DFT results

Ga1 Mg1 Sc1 (P-62m, no. 189) was studied in r2SCAN, where its heat of formation equals -0.49 eV per atom.
Within HSE06, AlB2-type UB2 is found to have an electronic DOS in a window of about ±0.4 eV centered on the Fermi energy of 0.510 states/eV per atom.
the Mg1 Te3 Zn2(110) surface (C2221, no. 20) (17.7 Å thick layer) was studied in r2SCAN, where its VBM depth below vacuum equals 5.86 eV.
A Te_{P} center in chalcopyrite CdGeP2 (1/16 substitution) was studied in LAK (remark: doubtful: it includes the strain energy of another functional's geometry), where its ΔE_sub equals 1.26 eV.
Within PBEsol, the Ag5 La1 Zn7(100) surface (C2, no. 5) (9.1 Å thick layer) is found to have an electronic DOS in a window of about ±0.2 eV centered on the Fermi energy of 0.401 states/eV per atom.
A C_{Si}⁰ center (site 5 of 7) in C1 Si7 Sn2 (R3m, no. 160) (40 atoms per supercell, pure elements as reference) was studied in PBEsol, where its defect formation energy equals 1.70 eV.
A S_{Se} center (site 2 of 4) in As1 K1 Se2 (Cc, no. 9) (1/16 substitution) was studied in HSE06 (remark: doubtful: it includes the strain energy of another functional's geometry), where its ΔE_sub equals -0.03 eV.
C7 Hf5 Ta2 (C2/m, no. 12) was studied in r2SCAN, where its electronic DOS in a window of about ±0.4 eV centered on the Fermi energy equals 0.206 states/eV per atom.
Within PBEsol, Mo1 Ni2 Pt1 (I-4m2, no. 119) is found to have a second-order elastic constant C13 of 223.2 GPa, a second-order elastic constant C33 of 400.4 GPa, a second-order elastic constant C44 of 147.6 GPa, a ν_H of 0.326, a longitudinal sound speed in the polycrystalline material of 5.606 km/s and a v_t (polycrystal) of 2.849 km/s.
Within PET-OMAD-S (machine-learned potential), B4 Lu2 Rh5 (Fmmm, no. 69) is found to have a VRH shear modulus G of 75.18 GPa, a Hill Young's modulus E_H of 198.5 GPa, a highest Gamma-point phonon wavenumber of the calculated cell of 768.0 1/cm, a ν_H of 0.320, a longitudinal sound speed in the polycrystalline material of 5.189 km/s and a v_t (polycrystal) of 2.667 km/s.
Within HSE06, a Si_{Ga} center in Ga1 Ru5 Ti4 (P4/mmm, no. 123) (1/4 substitution) is found to have an electronic DOS in a window of about ±0.4 eV centered on the Fermi energy of 0.153 states/eV per atom.
the C1 N2 Nb1 Ta2(11-20) surface (P3m1, no. 156) (8.9 Å thick layer) was studied in PBEsol, where its work function Φ equals 4.39 eV.
Cl4 Cs2 O2 Ru1 (I4/mmm, no. 139) was studied in HISS+SOC (remark: doubtful), where its electron effective mass equals 7.37 mₑ.
the Al2 Ge2 Yb1(0001) surface (P-3m1, no. 164) (20.2 Å thick layer) was studied in WC (remark: doubtful), where its electronic DOS in a window of about ±0.2 eV centered on the Fermi energy equals 0.970 states/eV per atom.
Within PBEsol+DMFT, Pt2 Ta3 V3 (R32, no. 155) is found to have a largest screened d-shell local moment in the paramagnetic phase of 0.451 μ_B, a maximum instantaneous local moment of a d shell of 1.914 μ_B and a quasiparticle mass renormalisation of 1.312.
A Cd_{In} center in In1 Si1 Te3 (P-31m, no. 162) (1/6 substitution) was studied in rev-vdW-DF2, where its ΔE_sub equals 0.45 eV.
Within r2SCAN, a V_{As}⁰ center in As2 La6 P3 S1 (C2/m, no. 12) (periodic cell with 36 atoms) is found to have an electronic DOS in a window of about ±0.4 eV centered on the Fermi energy of 0.346 states/eV per atom.
Within PBEsol, Os2SiGe (P21) is found to have a photon energy at which the absorption coefficient reaches 10 μm⁻¹ of 0.897 eV, a reflectance at 589 nm of 48.77 %, a refractive index at 589 nm of 4.718, a refractive index at 193 nm of 3.074 and an extinction coefficient κ (λ = 193 nm) of 2.950.
A Ga_{Al} center in Al1 Co3 Nb1 Ni3 (Amm2, no. 38) (1/4 substitution) was studied in PBEsol, where its ΔE_sub equals 0.58 eV.
A Ca_{Zr} center in Te1 Zr1 (P-6m2, no. 187) (with 12.5% calcium) was studied in PBEsol, where its electronic DOS in a window of about ±0.4 eV centered on the Fermi energy equals 0.581 states/eV per atom.
The (111) surface of MnIr3 (Pm-3m) (4.4 Å film) was studied in PBEsol, where its work function Φ equals 5.18 eV.
Within HSE06, the (110) surface of RhCoZnAl (F-43m) (6.2 Å film) is found to have a highest spin moment of any atom of 1.865 μ_B.
the In3 P2 Sb1(110) surface (Cmc21, no. 36) (8.4 Å thick layer) was studied in r2SCAN, where its theoretical band-gap energy equals 1.59 eV.
Within r2SCAN, Hf2 N4 Nb1 Ti1 (I-4m2, no. 119) is found to have an electronic DOS in a window of about ±0.2 eV centered on the Fermi energy of 0.414 states/eV per atom.